Computed values

Task: estimate the rev-vdW-DF2 result for the reaction Ir(C2H4)2(Cp)* → Ir(C2H4)2* + (Cp)* on Ir(111) precovered with 7.4 O per nm² (A = 1.61 nm²) (remark: the barrier may be far too high, as the path may not begin at the reactant's lowest pose; DFT didn't follow the whole path).
Answer: Ir-C bond length in the transition state (breaking bond) 2.12 Å, ν‡ (magnitude of the imaginary frequency, fixed slab) 63 cm⁻¹, net Bader charge of the adsorbate at the transition state 0.63 e and ΔZPE‡ (forward) -0.03 eV